Q: What does DFT (PBE) give for the Sn3Ce(111) surface in #221 (film thickness 10.9 Å)?
A: The average distance from each atom to its closest neighbor is 3.233 Å, the height difference between the highest and lowest nuclei in the film is 8.292 Å and the minimum interatomic distance is 3.168 Å.

Q: What does r2SCAN meta-GGA give for the (0001) surface of WMo2 in P-3m1 (10.9 Å film)?
A: The average distance from each atom to its closest neighbor is 2.600 Å, the height difference between the highest and lowest nuclei in the film is 9.527 Å and the minimum interatomic distance is 2.467 Å.

Task: estimate the DFT (PBEsol) result for the dicopper antimonide(100) surface in #129 (film thickness 4.0 Å).
Answer: average distance from each atom to its closest neighbor 2.503 Å, height difference between the highest and lowest nuclei in the film 2.978 Å and minimum interatomic distance 2.422 Å

Q: What does DFT (PBEsol) give for the NiCoMn2(110) surface in #123 (film thickness 4.0 Å)?
A: The average distance from each atom to its closest neighbor is 2.372 Å, the height difference between the highest and lowest nuclei in the film is 2.100 Å and the minimum interatomic distance is 2.363 Å.

Task: estimate the DFT (PBE) result for the elemental ruthenium(0001) surface (film thickness 8.6 Å).
Answer: average distance from each atom to its closest neighbor 2.593 Å, height difference between the highest and lowest nuclei in the film 6.286 Å and minimum interatomic distance 2.593 Å

Task: estimate the DFT (PBE) result for the VNb(100) surface in #65 (film thickness 9.6 Å).
Answer: average distance from each atom to its closest neighbor 2.597 Å, height difference between the highest and lowest nuclei in the film 7.847 Å and minimum interatomic distance 2.507 Å

Task: estimate the DFT (PBEsol) result for the fcc cobalt metal(110) surface (film thickness 3.7 Å).
Answer: average distance from each atom to its closest neighbor 2.300 Å, height difference between the highest and lowest nuclei in the film 2.251 Å and minimum interatomic distance 2.250 Å

Q: What does DFT (PBEsol) give for the (001) surface of Ti2NbN3 in Immm (9.1 Å film)?
A: The average distance from each atom to its closest neighbor is 2.060 Å, the height difference between the highest and lowest nuclei in the film is 7.580 Å and the minimum interatomic distance is 1.987 Å.